the aqueous half-reaction [Ti(OH)(H2O)5]³⁺ + H⁺ + e⁻ ⇌ [Ti(H2O)6]³⁺; ωB97M-V/C-PCM//B3LYP-D4 with no outer waters (remark: the same calculation in ωB97M-V/SMD missed its lab check); standard reduction potential vs. SHE 1.14 V
the aqueous half-reaction [MoF5(H2O)] + e⁻ ⇌ [MoF5(H2O)]⁻; r²SCAN-D4/SMD//B3LYP-D4 with no outer waters and a literature proton hydration energy (remark: the same calculation in ωB97M-V/SMD missed its lab check; the method's mean absolute error on like measurements is 0.26 V); standard reduction potential vs. SHE 0.52 V
aqueous half-reaction [PtCl2(OH)2(H2O)2] + 2 H⁺ + 2 e⁻ ⇌ [PtCl2(H2O)2] + 2 H2O; LC-ωPBE-D3(BJ)/SMD//B3LYP-D4 with no outer waters (remark: the same calculation in ωB97M-V/SMD missed its lab check; the method's mean absolute error on like measurements is 0.44 V); standard reduction potential vs. SHE 1.23 V
aqueous half-reaction [RuF(OH)(H2O)4]²⁺ + H⁺ + e⁻ ⇌ [RuF(H2O)5]²⁺; LC-ωPBE-D3(BJ)/SMD//B3LYP-D4 with no outer waters (remark: the same calculation in ωB97M-V/SMD missed its lab check; the method's mean absolute error on like measurements is 0.44 V); standard reduction potential vs. SHE 1.51 V